Calculated properties

ωB97M-V//ωB97X-D3(BJ) run on the gas-phase dissociation BCl2(NC4H8)⁺ → BCl2 + NC4H8⁺ (rearranged), ligand: pyrrolidino (remark: not checked against measurements) finished: dissociation energy at 0 K = 1.84 eV
ωB97M-V//ωB97X-D3(BJ) run on gas-phase dissociation TaCl3(OH)⁻ → TaCl2(OH)⁻ (rearranged) + Cl (remark: not checked against measurements; spin-contaminated) finished: dissociation energy at 0 K = 4.99 eV
ωB97M-V//ωB97X-D3(BJ) run on gas-phase dissociation ZrH(iPr)3⁺ (rearranged) → Zr(iPr)3⁺ (rearranged) + H (remark: not checked against measurements) finished: dissociation energy at 0 K = 1.17 eV
ωB97M-V//ωB97X-D3(BJ) run on the gas-phase dissociation CrO2Et2⁻ → CrO2Et + C2H5⁻ (remark: not checked against measurements; the double hybrid and the other functionals disagree; unsure, as CCSD(T) disagrees) finished: dissociation energy at 0 K = 4.71 eV
ωB97M-V//ωB97X-D3(BJ) run on gas-phase dissociation NbHEt4⁻ → NbEt4 + H⁻ (remark: not checked against measurements) finished: dissociation energy at 0 K = 2.45 eV
ωB97M-V//ωB97X-D3(BJ) run on gas-phase dissociation LaH(tBu)2⁺ → LaH(tBu)⁺ (rearranged) + tBu (remark: not checked against measurements) finished: dissociation energy at 0 K = 1.11 eV
ωB97M-V//ωB97X-D3(BJ) run on gas-phase dissociation Cu(acac)(PMe3)⁺ → Cu(acac)⁺ + PMe3, acac: acetylacetonato (remark: not checked against measurements; the double hybrid and the other functionals disagree) finished: dissociation energy at 0 K = 2.85 eV
ωB97M-V//ωB97X-D3(BJ) run on TeH⁺ + NiPr₂ dissociation channel of isolated TeH(NiPr₂)⁺ (remark: not checked against measurements; the ion is at best metastable) finished: dissociation energy at 0 K = 3.50 eV
ωB97M-V//ωB97X-D3(BJ) run on gas-phase dissociation AsMe2(OiPr)⁺ → AsMe(OiPr) + CH3⁺ (remark: not checked against measurements) finished: dissociation energy at 0 K = 4.42 eV
ωB97M-V//ωB97X-D3(BJ) run on gas-phase dissociation Ti(NMe2)3(OSiH3)⁻ → Ti(NMe2)2(OSiH3)⁻ + NMe2 (remark: not checked against measurements; a ground state's spin is unsure) finished: dissociation energy at 0 K = 3.59 eV
ωB97M-V//ωB97X-D3(BJ) run on gas-phase dissociation FeCp(SiH3)(CO)2⁺ → Fe(SiH3)(CO)2⁺ (rearranged) + Cp (remark: not checked against measurements; the double hybrid and the other functionals disagree; spin-contaminated) finished: dissociation energy at 0 K = 3.83 eV
ωB97M-V//ωB97X-D3(BJ) run on gas-phase dissociation LaCl3(py)⁺ → LaCl3⁺ + pyridine, py: pyridine (remark: not checked against measurements) finished: dissociation energy at 0 K = 2.10 eV
ωB97M-V//ωB97X-D3(BJ) run on gas-phase dissociation Co(CO)(NO)(thf)⁺ → Co(CO)(thf)⁺ + NO, thf: tetrahydrofuran (remark: not checked against measurements; the double hybrid and the other functionals disagree; spin-contaminated) finished: dissociation energy at 0 K = 0.84 eV
ωB97M-V//ωB97X-D3(BJ) run on gas-phase dissociation ScCl2(OSiMe3)⁻ → ScCl2⁻ + OSiMe3 (remark: not checked against measurements; unsure, as CCSD(T) disagrees) finished: dissociation energy at 0 K = 5.61 eV
ωB97M-V//ωB97X-D3(BJ) run on gas-phase dissociation ZrH(vinyl)3⁺ (rearranged) → ZrH(vinyl)2 + C2H3⁺ (remark: not checked against measurements) finished: dissociation energy at 0 K = 6.02 eV
ωB97M-V//ωB97X-D3(BJ) run on gas-phase dissociation Mn(EtCp)(OH)⁻ → Mn(EtCp) + OH⁻ (remark: not checked against measurements; spin-contaminated) finished: dissociation energy at 0 K = 2.98 eV